Computed values

## clean TiN(100) surface, reaction Mo(CO)6 → Mo(CO)5* + CO* at a full inhibitor layer of pyridine (bound by pyridine → C5H4N* + ½ H2; 4.5 per nm²), less one molecule per cell,, simulation cell cross-section 1.78 nm²
r2SCAN+rVV10 results
Bader atomic charge of the Ti atom taking part in the reaction, at the transition state: 1.96 e
Bader atomic charge of the Mo atom taking part in the reaction, at the transition state: 1.42 e
Bader atomic charge of the C atom taking part in the reaction, at the transition state: 1.07 e